Simulation summary

| compound | space group | case | method | remark | result |
|---|---|---|---|---|---|
| tetragonal Li3Hg2In3Se8 | No. 81 | - | SCAN | - | calculated band gap 1.21 eV |
| monoclinic Au2ZnSiS4 | No. 7 | - | PET-MAD-S 1.6 (machine-learned potential) | - | bulk modulus B0 34 GPa |
| rhombohedral Sr3CoZnO6 | No. 167 | FM state | DFT (PBEsol) | - | near-Fermi-level density of states (DOS, window half-width ≈ 0.4 eV) 0.356 states/eV per atom; electron spin polarization in an energy window around EF -76.28 %; largest local magnetic moment (spin contribution) 0.727 Bohr magnetons |
| orthorhombic NaAg3HfS4 | No. 46 | - | SCAN | doubtful: it includes the strain energy of another functional's geometry | total-energy difference E − E(ordered P-43m) 78.20 meV atom⁻¹ |
| hexagonal Pt5Cu | No. 189 | - | DFT (PBEsol) | - | stiffness matrix element C33 374.3 GPa; stiffness matrix element C44 44.63 GPa; polycrystalline Poisson's ratio ν (Hill average) 0.383; speed of sound (longitudinal, polycrystalline) 4.223 km s⁻¹; vt (polycrystal) 1.840 km s⁻¹; elastic-constant Debye temperature TD 253.1 K |
| cubic Rb3CrTe4 | No. 217 | -1.5% (001) biaxial strain | PBEsol+SOC | doubtful: the run may have ended in a false, metastable or unconverged electronic or spin state | net magnetic moment μ 0.13 μB per atom |
| CaAl2Se2S2 | P-4 | - | HSE06 hybrid DFT | - | calculated band gap 4.57 eV |
| monoclinic SrCaLa2Ag2Se6 | No. 6 | - | HSE06 hybrid DFT | - | calculated band gap 1.95 eV |
| hexagonal Ca3As2 (calcium arsenide) | No. 194 | - | evGW@r2SCAN | - | calculated lowest direct bandgap 2.915 eV; median energy of optical transitions 5.659 eV |
| trigonal MgCd3SeTe3 | No. 156 | (0001) plane strained biaxially by -3.6%, remaining dimensions unchanged | HSE06 hybrid DFT | - | strong-absorption edge at α = 10 × 10⁴ cm⁻¹ 3.428 eV; power reflection coefficient at 589 nm 19.80 %; refractive index at 589 nm 2.601; imaginary refractive index (589 nm) 0.075; refractive index at 193 nm 2.243; imaginary refractive index (193 nm) 2.202 |
| NbHfPt2S8 | C2/m | - | r2SCAN+rVV10 | - | near-Fermi-level density of states (DOS, window half-width ≈ 0.4 eV) 0.232 states/eV per atom |
| hexagonal Li6AsBi | No. 187 | - | r2SCAN meta-GGA | without LO-TO splitting | highest phonon wavenumber at q = 0 (without LO–TO splitting) 458 cm^-1 |
| cubic Cs2CaPbBr6 | No. 225 | - | vdW-DF-cx | - | electron effective mass 0.44 m_0 |
| ScY2AlGaN5 | Cm | - | SOGGA | - | reciprocal of the direction-averaged inverse hole effective mass 1.873 m_0 |
| Li2HgSnS2Te2 | Fmm2 | - | PET-OMAD-S+D3(BJ) (machine-learned potential) | - | atomic volume 25.3 Å³ per atom |
| orthorhombic Mg2RuPdZn | No. 44 | - | MACE-MPA-0 (machine-learned potential) | doubtful: it relaxed to a cell whose proportions differ from the given one's by over 8% | E_form -0.18 eV/atom |
| UCoSb | F-43m | - | r2SCAN+SOC | - | net magnetic moment μ 0.63 μB per atom |
| rhombohedral LaTlS2 | No. 166 | P2/m atomic arrangement with 50% mixed pairs | DFT (PBEsol) | - | atomic volume 28.0 Å³ per atom |
| CrCo2Ge | P4/mmm | at 2 GPa | MS-B86bl | - | net magnetic moment μ 1.00 μB per atom |
| rhombohedral ScSb3Se6 | No. 166 | +1% (0001) biaxial strain | rev-vdW-DF2 | - | atomic volume 26.8 Å³ per atom |
| tetragonal HgAl2Te4 | No. 111 | - | DFT (PBEsol) | - | VRH shear modulus G 16.38 GPa; aggregate Young's modulus Y (VRH) 42.27 GPa; stiffness matrix element C11 50.15 GPa; stiffness matrix element C12 34.72 GPa; stiffness matrix element C13 23.02 GPa |
| triclinic C14H4S12 | No. 2 | -2% (001) biaxial strain | mTASK | doubtful | reciprocal of the direction-averaged inverse hole effective mass 2.279 m_0 |
| C20H16 | P-1 | at 4.5 GPa | HSE06+D3 | - | maximum distance from C to its first-shell neighbors 1.494 Å; (V − V0)/V0 -17.54 % |
| rhombohedral ordered Mg0.25Hg0.75S | No. 160 | - | r2SCAN meta-GGA | - | atomic volume 25.2 Å³ per atom |